{"formula": "AlCuMg", "sg": "F-43m", "case": "wavelength: 250, thickness: 10", "xc": "PBEsol, from the optical spectrum", "Drude plasma frequency [eV]": 8.14}
{"formula": "Sc3AsS2", "sg": "Immm", "xc": "r2SCAN, from the optical spectrum", "Drude plasma frequency [eV]": 5.30}
{"formula": "K2Ba2Pt", "sg": "P63/mmc", "case": "wavelength: 633, thickness: 10", "xc": "r2SCAN, from the optical spectrum", "Drude plasma frequency [eV]": 2.73}
{"formula": "Pt2AgGa", "sg": "I4/mcm", "xc": "r2SCAN, from the optical spectrum", "Drude plasma frequency [eV]": 3.00}
{"formula": "Au2Pd4YCa", "sg": "P4/mmm", "case": "wavelength: 633, thickness: 10", "xc": "r2SCAN, from the optical spectrum", "Drude plasma frequency [eV]": 4.36}
{"formula": "Al6Au2Si", "sg": "P-62m", "case": "wavelength: 633, thickness: 10", "xc": "PBEsol, from the optical spectrum", "Drude plasma frequency [eV]": 6.66}
{"formula": "Ga8Sr", "sg": "I4/mmm", "case": "wavelength: 800, thickness: 10", "xc": "PBEsol, from the optical spectrum", "Drude plasma frequency [eV]": 6.18}
{"formula": "ZnPdY", "sg": "Pnma", "xc": "r2SCAN, from the optical spectrum", "Drude plasma frequency [eV]": 4.10}